Computed values

Task: estimate the HSE06 ΔSCF on r2SCAN geometries result for the nearest metal to an H on metal at an O vacancy holding one H (charge +1) in a-InGaZnO (In:Ga:Zn = 2:1:3) (remark: not checked against measurements; a learned potential made the glass; without the cell's charged background, about 0.2 eV higher per unit of positive charge).
Answer: avg. ΔBE(Ga 2p) (4 Ga sites, vs. mean Ga BE of the defect-free film) 0.23 eV, minimum Ga 2p core-level binding-energy shift over 4 Ga sites (relative to the Ga mean in the defect-free film) 0.07 eV and highest gallium 2p binding-energy shift among the 4 sites occupied by gallium, with that element's mean in the defect-free film taken as zero 0.37 eV

Task: estimate the HSE06 ΔSCF on r2SCAN geometries result for a metal with a share of the trapped electrons at an O vacancy (charge 0) in a-InGaZnO (In:Ga:Zn = 3:1:2) (remark: not checked against measurements; a learned potential made the glass; some sites include a lasting rearrangement of the glass).
Answer: avg. ΔBE(Ga 2p) (6 Ga sites, vs. mean Ga BE of the defect-free film) -0.35 eV, minimum Ga 2p core-level binding-energy shift over 6 Ga sites (relative to the Ga mean in the defect-free film) -0.63 eV, highest gallium 2p binding-energy shift among the 6 sites occupied by gallium, with that element's mean in the defect-free film taken as zero -0.10 eV and 1σ spread of the Ga 2p core-level binding-energy shift over 6 sites where that atom is Ga 0.24 eV

Task: estimate the r2SCAN ΔSCF result for the Va_P–Mg_Ga center in zinc-blende gallium(III) phosphide in No. 216 (charge +2, atom: Ga with 3 P at 2.29 to 2.30 Å, 2.9 Å from the defect) (remark: such values missed their lab check, which had only other elements; one k-point can split like atoms by about 0.3 eV).
Answer: Ga 2p binding energy shift with respect to the pristine bulk 1.13 eV, initial-state contribution to the Ga 2p core-level shift relative to the perfect crystal 1.25 eV and screening contribution to the Ga 2p binding-energy shift with respect to the pristine crystal -0.12 eV

Q: What does PBEsol ΔSCF on HSE06 geometries give for a Ga atom (bonded to 3 N at 1.95 to 2.00 Å; 1.9 Å from the defect's centre; 6.1 Å into the GaN from the interface at the Ga face (0001) of GaN) at an N vacancy (charge 0; spin moment 1 μB; 6.2 Å into the GaN from the interface at the N face (000-1) of GaN) in a stack of Al0.25Ga0.75N grown pseudomorphically on GaN(0001) (remark: atoms' shifts narrowly missed their lab check; one small model of the interface; the alloy is an ordered stand-in; the mean of any spin-split line)?
A: The defect-induced shift in the Ga 2p binding energy of the same atom is -0.22 eV.

Task: estimate the r2SCAN ΔSCF on HSE06 geometries result for a Ga atom (bonded to 1 F at 1.83 Å and 3 N at 1.92 to 1.93 Å; bonded to the added F; 1.1 Å into the Al0.25Ga0.75N from the interface at the Ga face (0001) of Al0.25Ga0.75N) at a Ga dangling bond (backed by three N) with added F (charge 0; 0.2 Å into the Al0.25Ga0.75N from the interface at the Ga face (0001) of Al0.25Ga0.75N) in a stack of Al2O3-on-Al0.25Ga0.75N heterostructure with (0001) substrate orientation (remark: atoms' shifts narrowly missed their lab check; one small model of the interface; the glass has partly ordered).
Answer: ΔEB(Ga 2p) with respect to the mean EB inside the Al0.25Ga0.75N without the defect 0.50 eV

Task: estimate the HSE06 ΔSCF on r2SCAN geometries result for a Ga atom (with a share of the trapped electrons; neighbours O at 1.90, 1.97 and 2.02 Å; nearest metal In at 3.17 Å; 1.74 Å from the defect) at an O vacancy (charge 0; the missing O was bonded to 1 In and 2 Ga; nearest metals Ga at 1.7 Å, Ga at 2.0 Å, In at 2.4 Å, In at 2.9 Å and Ga at 3.7 Å) in a-InGaO (In:Ga = 2:1) (remark: not checked against measurements; a learned potential made the glass; it may ionize in a larger cell).
Answer: Ga 2p BE shift vs. mean Ga BE of the defect-free film -0.98 eV

Task: estimate the HSE06 ΔSCF result for a Ga atom (bonded to 2 O at 1.85 to 1.88 Å and 2 As at 2.43 to 2.44 Å; 1.9 Å from the defect's centre; 1.0 Å into the In0.5Ga0.5As from the interface) at an O vacancy (charge 0; at the interface) in a stack of Al2O3 on cation-terminated In0.5Ga0.5As(001) (remark: atoms' shifts narrowly missed their lab check; one small model of the interface; the alloy is an ordered stand-in; includes a wider rearrangement of the stack; its carriers may lie in a trap of the stack's own; atoms move off their sites).
Answer: ΔEB(Ga 2p) with respect to the mean EB inside the In0.5Ga0.5As without the defect -0.63 eV

Task: estimate the LAK ΔSCF on r2SCAN geometries result for a Ga atom (neighbours O at 1.90, 1.91, 1.97 and 2.08 Å; H at 1.59 Å; nearest metal Ga at 2.90 Å; 1.59 Å from the defect) at an O vacancy holding two H (charge +2; as one H on metal and a hydroxyl; the missing O was bonded to 2 Ga and 1 Zn; nearest metals Ga at 1.9 Å, Ga at 1.9 Å, Ga at 2.9 Å, Zn at 3.0 Å and Zn at 3.3 Å) in a-GaZnO (Ga:Zn = 1:2) (remark: not checked against measurements; a learned potential made the glass; without the cell's charged background, about 0.2 eV higher per unit of positive charge).
Answer: Ga 2p BE shift vs. mean Ga BE of the defect-free film 0.14 eV

Task: estimate the r2SCAN ΔSCF on HSE06 geometries result for a Ga atom (bonded to 5 O at 1.91 to 2.01 Å; 3.7 Å from the defect's centre; 0.6 Å into the amorphous InGaZnO4 from the interface) at a Ga vacancy with added 2 H (charge -1; 2.3 Å into the amorphous InGaZnO4 from the interface) in a stack of amorphous Al2O3 on amorphous InGaZnO4 (remark: atoms' shifts narrowly missed their lab check; one small model of the interface; includes a wider rearrangement of the stack; an unsure alignment; the passivant doesn't stay bonded at the defect).
Answer: Ga 2p core-level shift with respect to the mean binding energy in the interior of a-InGaZnO4 without the defect -0.38 eV

Task: estimate the HSE06 ΔSCF result for a Ga atom (bonded to 1 H at 1.81 Å and 4 N at 1.97 to 2.02 Å; bonded to the added H; 4.0 Å into the GaN from the interface at the N face (000-1) of GaN) at interstitial H (charge -1; 4.7 Å into the GaN from the interface at the N face (000-1) of GaN) in a stack of Si3N4/GaN (polar faces) (remark: atoms' shifts narrowly missed their lab check; one small model of the interface).
Answer: defect-induced shift in the Ga 2p binding energy of the same atom -0.70 eV

Task: estimate the r2SCAN ΔSCF result for a Ga atom (neighbours O at 1.81, 1.83 and 1.83 Å; H at 1.62 Å; nearest metal Ga at 2.93 Å; 1.62 Å from the defect) at an O vacancy holding one H (charge +1; as H on metal; the missing O was bonded to 3 Ga; nearest metals Ga at 1.6 Å, Ga at 1.9 Å, Ga at 2.3 Å, Ga at 3.2 Å and Ga at 3.6 Å) in a-GaZnO (Ga:Zn = 5:1) (remark: not checked against measurements; a learned potential made the glass; includes a lasting rearrangement of the glass; without the cell's charged background, about 0.2 eV higher per unit of positive charge).
Answer: Ga 2p BE shift vs. mean Ga BE of the defect-free film 0.07 eV

Task: estimate the HSE06 ΔSCF on r2SCAN geometries result for a Ga atom (with a share of the trapped electrons; neighbours O at 1.91, 1.92 and 1.94 Å; nearest metal In at 2.69 Å; 1.72 Å from the defect) at an O vacancy holding one H (charge -1; as H on metal; the missing O was bonded to 3 In and 1 Ga; nearest metals In at 1.6 Å, Ga at 1.7 Å, In at 2.4 Å, In at 2.4 Å and Ga at 3.6 Å) in amorphous In-Ga oxide (In:Ga = 1:1) (remark: not checked against measurements; a learned potential made the glass; metals trap two of the electrons, and in HSE06 such forms are almost never as stable as charge +1; without the cell's charged background, about 0.2 eV higher per unit of positive charge).
Answer: Ga 2p BE shift vs. mean Ga BE of the defect-free film 0.20 eV

Task: estimate the r2SCAN ΔSCF on HSE06 geometries result for a Ga atom (bonded to 4 O at 1.81 to 1.91 Å; 3.8 Å from the defect's centre; 2.8 Å into the amorphous InGaZnO4 from the interface) at interstitial O (charge +2; 6.2 Å into the amorphous InGaZnO4 from the interface) in a stack of amorphous SiO2 on amorphous InGaZnO4 (remark: atoms' shifts narrowly missed their lab check; one small model of the interface; includes a wider rearrangement of the stack; an unsure alignment; atoms move off their sites).
Answer: defect-induced shift in the Ga 2p binding energy of the same atom 0.29 eV

Q: What does LAK ΔSCF on r2SCAN geometries give for a Ga atom (with a share of the trapped electrons; neighbours O at 1.88, 1.89 and 1.92 Å; nearest metal Zn at 2.35 Å; 3.81 Å from the defect) at interstitial H (charge -1; as a hydroxyl; nearest metals Ga at 2.2 Å, Zn at 2.4 Å, Zn at 2.5 Å, Ga at 2.5 Å and Zn at 2.6 Å) in a-InGaZnO (In:Ga:Zn = 1:2:1) (remark: not checked against measurements; a learned potential made the glass; metals trap two of the electrons, and in HSE06 such forms are almost never as stable as charge +1; includes a lasting rearrangement of the glass; without the cell's charged background, about 0.2 eV higher per unit of positive charge)?
A: The Ga 2p BE shift vs. mean Ga BE of the defect-free film is -1.23 eV.

Task: estimate the LAK ΔSCF on r2SCAN geometries result for a Ga atom (neighbours O at 1.81, 1.84 and 1.92 Å; H at 1.63 Å; nearest metal Zn at 2.95 Å; 1.63 Å from the defect) at an O vacancy with one H 4.1 Å away (charge +1; as H on metal; the missing O was bonded to 2 Ga and 1 Zn; the metals nearest to the vacant site are Zn at 2.0 Å, Ga at 2.5 Å, Ga at 3.3 Å, In at 3.6 Å and In at 3.7 Å) in low-density amorphous InGaZnO4 (4.75 g/cm³) (remark: not checked against measurements; a learned potential made the glass; includes a lasting rearrangement of the glass; without the cell's charged background, about 0.2 eV higher per unit of positive charge).
Answer: Ga 2p BE shift vs. mean Ga BE of the defect-free film 0.49 eV

Q: What does HSE06 ΔSCF give for a Ga atom (bonded to 3 N at 1.93 to 1.99 Å and 1 O at 1.96 Å; bonded to the added O; 0.8 Å into the GaN from the interface at the Ga face (0001) of GaN) at a Ga dangling bond (backed by three N) with added O (charge -1; 0.2 Å into the GaN from the interface at the Ga face (0001) of GaN) in a stack of SiO2 on the polar faces of GaN (remark: atoms' shifts narrowly missed their lab check; one small model of the interface)?
A: The defect-induced shift in the Ga 2p binding energy of the same atom is 0.13 eV.

Task: estimate the HSE06 ΔSCF on r2SCAN geometries result for a Ga atom (neighbours O at 1.83, 1.84, 1.91 and 1.97 Å; nearest metal Ga at 3.17 Å; 2.04 Å from the defect) at an O vacancy (charge +2; the missing O was bonded to 3 In and 1 Ga; nearest metals Ga at 2.0 Å, In at 2.3 Å, In at 2.7 Å, In at 2.8 Å and In at 3.1 Å) in a-InGaO (In:Ga = 3:1) (remark: not checked against measurements; a learned potential made the glass; without the cell's charged background, about 0.2 eV higher per unit of positive charge).
Answer: Ga 2p BE shift vs. mean Ga BE of the defect-free film 0.58 eV

Q: What does PBEsol ΔSCF on r2SCAN geometries give for Rh_i in α-gallium(III) nitride (charge +3, atom: Ga with 4 N at 1.81 to 2.07 Å and 1 Rh at 2.32 Å, 2.3 Å from the defect) (remark: such values missed their lab check, which had only other elements)?
A: The Ga 2p binding energy shift with respect to the pristine bulk is 1.82 eV.

Task: estimate the r2SCAN ΔSCF result for a Ga atom (neighbours O at 1.81, 1.86, 1.87 and 1.88 Å; nearest metal Ga at 3.06 Å; 2.45 Å from the defect) at interstitial H (charge +1; as a hydroxyl; nearest metals Ga at 2.5 Å, Zn at 2.6 Å, Ga at 2.7 Å, In at 2.7 Å and In at 2.8 Å) in a-InGaZnO (In:Ga:Zn = 1:1:2) (remark: not checked against measurements; a learned potential made the glass; includes a lasting rearrangement of the glass; without the cell's charged background, about 0.2 eV higher per unit of positive charge).
Answer: Ga 2p BE shift vs. mean Ga BE of the defect-free film 0.48 eV

Q: What does r2SCAN ΔSCF give for a Ga atom (neighbours O at 1.82, 1.91 and 1.92 Å; H at 1.61 Å; nearest metal Ga at 2.87 Å; 1.62 Å from the defect) at an O vacancy holding one H (charge +1; as H on metal; the missing O was bonded to 2 Ga and 1 Zn; nearest metals Ga at 1.7 Å, Ga at 1.7 Å, Zn at 2.6 Å, Ga at 3.5 Å and Zn at 3.5 Å) in amorphous In-Ga-Zn oxide (In:Ga:Zn = 2:3:1) (remark: not checked against measurements; a learned potential made the glass; includes a lasting rearrangement of the glass; without the cell's charged background, about 0.2 eV higher per unit of positive charge)?
A: The Ga 2p BE shift vs. mean Ga BE of the defect-free film is 0.23 eV.

Task: estimate the HSE06 ΔSCF on r2SCAN geometries result for a Ga atom (with a share of the trapped electrons; neighbours O at 1.90, 1.91 and 1.95 Å; nearest metal Ga at 2.50 Å; 1.36 Å from the defect) at an O vacancy (charge 0; the missing O was bonded to 3 Ga; nearest metals Ga at 1.4 Å, Ga at 1.8 Å, Ga at 2.2 Å, Ga at 3.4 Å and Ga at 3.4 Å) in a-InGaO (In:Ga = 1:5) (remark: not checked against measurements; a learned potential made the glass).
Answer: Ga 2p BE shift vs. mean Ga BE of the defect-free film -0.47 eV

Q: What does LAK ΔSCF on r2SCAN geometries give for a metal with a share of the trapped electrons at an O vacancy holding one H (charge -1; with two electrons trapped on metals) in a-InGaZnO (In:Ga:Zn = 1:3:2) (remark: not checked against measurements; a learned potential made the glass; without the cell's charged background, about 0.2 eV higher per unit of positive charge; some sites may ionize in a larger cell; some sites aren't minima in HSE06; some sites include a lasting rearrangement of the glass; most sites are probably less stable than at charge +1)?
A: The avg. ΔBE(Ga 2p) (22 Ga sites, vs. mean Ga BE of the defect-free film) is -0.55 eV, the minimum Ga 2p core-level binding-energy shift over 22 Ga sites (relative to the Ga mean in the defect-free film) is -1.36 eV and the highest gallium 2p binding-energy shift among the 22 sites occupied by gallium, with that element's mean in the defect-free film taken as zero is 0.09 eV.

Q: What does HSE06 ΔSCF on r2SCAN geometries give for a Ga atom (neighbours O at 1.94, 1.95, 1.99 and 2.06 Å; H at 1.61 Å; nearest metal Ga at 2.77 Å; 1.61 Å from the defect) at interstitial H (charge -1; as H on metal; nearest metals Ga at 1.6 Å, Zn at 2.1 Å, Ga at 2.3 Å, Ga at 2.9 Å and Ga at 3.1 Å) in a-GaZnO (Ga:Zn = 2:1) (remark: not checked against measurements; a learned potential made the glass; usually not the lowest form at this charge; includes a lasting rearrangement of the glass; without the cell's charged background, about 0.2 eV higher per unit of positive charge)?
A: The Ga 2p BE shift vs. mean Ga BE of the defect-free film is -0.61 eV.

Q: What does LAK ΔSCF on r2SCAN geometries give for a Ga atom (with a share of the trapped electrons; neighbours O at 1.84, 1.88 and 1.94 Å; nearest metal In at 2.90 Å; 1.72 Å from the defect) at an O vacancy (charge 0; the missing O was bonded to 3 In and 1 Ga; nearest metals Ga at 1.7 Å, In at 1.9 Å, In at 2.4 Å, In at 2.9 Å and In at 3.5 Å) in a-InGaZnO (In:Ga:Zn = 10:1:1) (remark: not checked against measurements; a learned potential made the glass)?
A: The Ga 2p BE shift vs. mean Ga BE of the defect-free film is -0.38 eV.

Task: estimate the r2SCAN ΔSCF on HSE06 geometries result for a Ga atom (bonded to 3 N at 1.91 to 1.93 Å and 1 F at 1.91 Å; bonded to the added F; 1.1 Å into the GaN from the interface at the Ga face (0001) of GaN) at an O vacancy with added 2 F (charge 0; 0.7 Å into the amorphous Al2O3 from the interface at the Ga face (0001) of GaN) in a stack of Al2O3 on GaN(0001) (remark: atoms' shifts narrowly missed their lab check; one small model of the interface; the glass has partly ordered).
Answer: ΔEB(Ga 2p) with respect to the mean EB inside the GaN without the defect 0.54 eV

Q: What does LAK ΔSCF on r2SCAN geometries give for a metal with a share of the trapped electrons at an O vacancy holding one H (charge -1; with two electrons trapped on metals) in amorphous form of Ga2O3 (remark: not checked against measurements; a learned potential made the glass; without the cell's charged background, about 0.2 eV higher per unit of positive charge; some sites aren't minima in HSE06; some sites include a lasting rearrangement of the glass)?
A: The avg. ΔBE(Ga 2p) (52 Ga sites, vs. mean Ga BE of the defect-free film) is -0.52 eV, the minimum Ga 2p core-level binding-energy shift over 52 Ga sites (relative to the Ga mean in the defect-free film) is -1.35 eV, the highest gallium 2p binding-energy shift among the 52 sites occupied by gallium, with that element's mean in the defect-free film taken as zero is -0.02 eV, the Ga 2p core-level shift (CLS) from the mean Ga 2p binding energy of the defect-free film, averaged over the 3 sites with 2 O and 1 H nearest neighbours is -0.31 eV, the avg. ΔBE(Ga 2p) (37 sites bonded to 3 O, vs. mean Ga BE of the defect-free film) is -0.50 eV and the Ga 2p core-level shift (CLS) from the mean Ga 2p binding energy of the defect-free film, averaged over the 4 sites with 3 O and 1 H nearest neighbours is -0.68 eV.

Task: estimate the HSE06 ΔSCF on r2SCAN geometries result for a Ga atom (with a share of the trapped electrons; neighbours O at 1.90, 1.91 and 1.93 Å; nearest metal In at 2.68 Å; 3.85 Å from the defect) at interstitial H (charge -1; as a hydroxyl; nearest metals Ga at 2.5 Å, In at 2.7 Å, In at 2.8 Å, In at 3.2 Å and Ga at 3.2 Å) in amorphous In-Ga-Zn oxide (In:Ga:Zn = 1:4:1) (remark: not checked against measurements; a learned potential made the glass; metals trap two of the electrons, and in HSE06 such forms are almost never as stable as charge +1; without the cell's charged background, about 0.2 eV higher per unit of positive charge).
Answer: Ga 2p BE shift vs. mean Ga BE of the defect-free film -1.18 eV

Task: estimate the r2SCAN ΔSCF result for a Ga atom (with a share of the trapped electrons; neighbours O at 1.86, 1.89 and 1.94 Å; nearest metal In at 2.69 Å; 1.48 Å from the defect) at an O vacancy with one H 3.2 Å away (charge -1; as H on metal; the missing O was bonded to 1 In, 1 Ga and 2 Zn; the metals nearest to the vacant site are Ga at 1.5 Å, In at 1.9 Å, Zn at 2.2 Å, In at 3.0 Å and In at 3.6 Å) in amorphous In-Ga-Zn oxide (In:Ga:Zn = 2:1:2) (remark: not checked against measurements; a learned potential made the glass; metals trap two of the electrons, and in HSE06 such forms are almost never as stable as charge +1; without the cell's charged background, about 0.2 eV higher per unit of positive charge).
Answer: Ga 2p BE shift vs. mean Ga BE of the defect-free film -0.47 eV

Task: estimate the HSE06 ΔSCF on r2SCAN geometries result for the Pt_Si–Ga_Si center in diamond cubic elemental silicon (charge -1, atom: Ga with 3 Si at 2.39 to 2.41 Å and 1 Pt at 2.49 Å, part of the defect) (remark: such values missed their lab check, which had only other elements; the ground state's spin is unsure; one k-point can split like atoms by about 0.3 eV).
Answer: ΔEB(Ga 2p) relative to Ga_Si (q = -1) 0.42 eV

Q: What does HSE06 ΔSCF on r2SCAN geometries give for a Ga atom (with a share of the trapped electrons; neighbours O at 1.86, 1.93 and 2.14 Å; nearest metal Zn at 2.33 Å; 1.82 Å from the defect) at an O vacancy holding one H (charge -1; as H on metal; the missing O was bonded to 1 In, 1 Ga and 2 Zn; nearest metals Ga at 1.8 Å, Zn at 1.8 Å, In at 2.4 Å, Zn at 2.4 Å and Ga at 2.6 Å) in amorphous In-Ga-Zn oxide (In:Ga:Zn = 3:2:1) (remark: not checked against measurements; a learned potential made the glass; it may ionize in a larger cell; metals trap two of the electrons, and in HSE06 such forms are almost never as stable as charge +1; without the cell's charged background, about 0.2 eV higher per unit of positive charge)?
A: The Ga 2p BE shift vs. mean Ga BE of the defect-free film is -0.76 eV.

Q: What does LAK ΔSCF on r2SCAN geometries give for a Ga atom (with a share of the trapped electrons; neighbours O at 1.90, 1.91 and 2.09 Å; nearest metal Zn at 2.52 Å; 1.62 Å from the defect) at an O vacancy (charge 0; the missing O was bonded to 2 Ga and 1 Zn; nearest metals Zn at 1.5 Å, Ga at 1.6 Å, Ga at 2.5 Å, Zn at 3.0 Å and Ga at 3.3 Å) in amorphous Ga-Zn oxide (Ga:Zn = 1:1) (remark: not checked against measurements; a learned potential made the glass)?
A: The Ga 2p BE shift vs. mean Ga BE of the defect-free film is -0.26 eV.

Task: estimate the HSE06 ΔSCF result for a Ga atom (bonded to 3 O at 1.92 to 1.99 Å and 1 Hf at 3.13 Å; 1.5 Å from the defect's centre; 0.5 Å into the amorphous InGaZn4O7 from the interface) at an O vacancy (charge 0; 0.6 Å into the amorphous InGaZn4O7 from the interface) in a stack of amorphous HfO2/amorphous InGaZn4O7 heterostructure (remark: atoms' shifts narrowly missed their lab check; one small model of the interface).
Answer: Ga 2p core-level shift with respect to the mean binding energy in the interior of a-InGaZn4O7 without the defect -1.02 eV